DFT results

We ran r2SCAN on Cu2SnSeS2 (space group Cmc21) and found that its DOS(EF) (with SOC) is 0.005 per eV per atom.
When Sn3Se4 (space group C2/m) is calculated with r²SCAN+rVV10, the DOS(EF) (with SOC) is 0.37 per eV per atom.
We ran r2SCAN on monoclinic Au1 O1 (space group No. 15) and found that its DOS(EF) (with SOC) is 0.20 per eV per atom.
When Ca2Tl8Pb (space group P4/mmm) is calculated with r2SCAN, the DOS(EF) (with SOC) is 0.49 per eV per atom.
When β-lead dioxide (space group No. 136) is calculated with r2SCAN, the DOS(EF) (with SOC) is 0.05 per eV per atom.
We ran r²SCAN+rVV10 on Sn5S6 (space group C2/m) and found that its DOS(EF) (with SOC) is 0.31 per eV per atom.
We ran r²SCAN+rVV10 on tetragonal Sn1 Te4 Zn2 (space group No. 111) and found that its DOS(EF) (with SOC) is 0.009 per eV per atom.
We ran r2SCAN on BaBiO3 (space group Pm-3m) and found that its DOS(EF) (with SOC) is 0.16 per eV per atom.